At the r2SCAN level, SrCu(CO3)2 [P-1, #2] shows a calculated energy band gap of 1.65 eV.

According to HSE06, C5H4O2N2 [P21/m] has a calculated energy band gap of 4.33 eV.

According to r2SCAN, Ba7Nb6O21 [R-3m, #166] has a calculated energy band gap of 0.00 eV.

According to HSE06, C14H14Cl2CuN2O [P21, #4] has a calculated energy band gap of 3.31 eV.

According to HSE06, C16H30NiO6 [P-1, #2] has a calculated energy band gap of 3.96 eV.

At the HSE06 level, La7Y5Nb4O28 [Pm, #6] shows a calculated energy band gap of 4.47 eV.

At the GW (G0W0@r²SCAN) level, MgZn2N2 [P-3m1, #164] shows a calculated energy band gap of 1.55 eV.

At the HSE06 level, (NH4)2PtBr6 [Fm-3m, #225] shows a calculated energy band gap of 1.95 eV.

At the r2SCAN level, BaMgZn2Al [I4mm, #107] shows a calculated energy band gap of 0.00 eV.

At the HSE06 level, KCe(CO3)2 [C2/c] shows a calculated energy band gap of 4.42 eV.

At the r2SCAN level, NaIF4 [I4/mcm, #140] shows a calculated energy band gap of 3.25 eV.

At the r2SCAN level, Co2Ga2Sn [P-3m1, #164] shows a calculated energy band gap of 0.00 eV.

According to HSE06, NaTlNpF6 [P-31c] has a calculated energy band gap of 4.16 eV.

According to HSE06, cubic CsSnI3 has a calculated energy band gap of 0.49 eV.

At the HSE06 level, Ac2In(SH)S4 [Cmc21, #36] shows a calculated energy band gap of 2.35 eV.

According to HSE06, Ge2MoO6 [C2/c, #15] has a calculated energy band gap of 1.78 eV.

According to HSE06, Rb2PbI2F2 [I4/mmm, #139] has a calculated energy band gap of 3.88 eV.

According to HSE06, Na5OI2Br [Immm] has a calculated energy band gap of 3.55 eV.

At the HSE06 level, BaSn2P2 [P42mc, #105] shows a calculated energy band gap of 1.43 eV.

At the HSE06 level, C11H13Cl2N3O8 [P21, #4] shows a calculated energy band gap of 3.65 eV.

At the HSE06 level, shandite-type Pd3Pb2S2 shows a calculated energy band gap of 0.00 eV.

At the HSE06 level, Ba2YReO6 [Fm-3m, #225] shows a calculated energy band gap of 0.40 eV.

At the HSE06 level, C17H16N2O5 [Cc] shows a calculated energy band gap of 2.49 eV.

According to r2SCAN, parahilgardite (Ca2B5O9Cl·H2O) has a calculated energy band gap of 5.95 eV.

According to r2SCAN, CaLaPt2P2 [P-3m1, #164] has a calculated energy band gap of 0.00 eV.

According to HSE06, Fe2PS3 [Pm, #6] has a calculated energy band gap of 0.15 eV.

According to HSE06, Gd(OH)S [P21/m] has a calculated energy band gap of 3.72 eV.

At the r2SCAN level, Sr2La2In3 [R-3m, #166] shows a calculated energy band gap of 0.00 eV.

According to HSE06, CsPbVBr6 [C2, #5] has a calculated energy band gap of 2.19 eV.

At the r2SCAN level, Sr2Mg12Pd7 [P-6, #174] shows a calculated energy band gap of 0.00 eV.

According to HSE06, KCaMoF6 [P-31c, #163] has a calculated energy band gap of 4.57 eV.

At the r2SCAN level, MgNbGa2 [P4/mmm, #123] shows a calculated energy band gap of 0.00 eV.